First-principles data

With r²SCAN+rVV10, we obtain for a free-standing (211) film of 5 cation layers cut from antipolar orthorhombic (Pbca) HfO2 (indexed on a 10.0 × 5.2 × 5.0 Å cell, at -3% biaxial strain, bare) (remark: not checked against measurements) an E_surf (mean of both faces, relative to the equally strained crystal) of 1.46 J m⁻², a ΔE vs. unstrained bulk m-phase (P21/c) of 498.7 meV per cation, a total energy of the uncleaved crystal at matching strain relative to that of undeformed monoclinic bulk (space group P21/c) of 114.3 meV per cation and an abs(E_vac(top face) − E_vac(bottom face)) of 0.00 eV. Calculations on an unsupported (100) nanosheet comprising 6 cationic layers of m-Hf0.5Zr0.5O2 (P21/c) (strained -1.5% along both in-plane axes, Hf and Zr on alternating atomic planes, nothing adsorbed) with one-shot HSE06 on r²SCAN+rVV10 orbitals and geometries (remark: not checked against measurements) yield an E_surf (mean of both faces, relative to the equally strained crystal) of 1.76 J m⁻², a ΔE vs. unstrained bulk m-phase (P21/c) of 509.1 meV per cation and a total energy of the uncleaved crystal at matching strain relative to that of undeformed monoclinic bulk (space group P21/c) of 20.4 meV per cation. Calculations on a Pca2_1 ZrO2 (101) slab in vacuum (6 cation layers) (polar axis along c, 3 H2O adsorbed on each surface and 1 H⁺ transferred from the positive to the negative surface per 37 Å² cell) with r²SCAN on r²SCAN+rVV10 geometries (remark: not checked against measurements) yield an E_surf (mean of both faces, relative to the crystal and free H2O at 0 K) of -0.14 J m⁻², a formation energy relative to monoclinic P21/c bulk and gas-phase H2O at 0 K of -5.6 meV per cation, an E_rel of the parent crystal (reference: bulk monoclinic P21/c) of 50.0 meV per cation and a total adsorption energy E_ads of H2O per cell, referenced to the clean film (negative = exothermic) of -9.072 eV.